DFT results

* Ca2Pt2Cd (Immm): r²SCAN + spin-orbit coupling (remark: not checked against measurements) product ρλ of resistivity and mean free path (constant mean free path, along a) 12.2 ×10⁻¹⁶ Ω m², product ρλ of resistivity and mean free path (constant mean free path, along b) 16.3 ×10⁻¹⁶ Ω m², product ρλ of resistivity and mean free path (constant mean free path, along c) 23.0 ×10⁻¹⁶ Ω m², product ρλ of resistivity and mean free path (constant mean free path, averaged over directions) 16.0 ×10⁻¹⁶ Ω m²
* LuAlSi (Cmcm): DFT (PBEsol) (remark: not checked against measurements) product ρλ of resistivity and mean free path (constant mean free path, along a) 12.5 ×10⁻¹⁶ Ω m², product ρλ of resistivity and mean free path (constant mean free path, along b) 28.4 ×10⁻¹⁶ Ω m², product ρλ of resistivity and mean free path (constant mean free path, along c) 20.4 ×10⁻¹⁶ Ω m², product ρλ of resistivity and mean free path (constant mean free path, averaged over directions) 18.3 ×10⁻¹⁶ Ω m²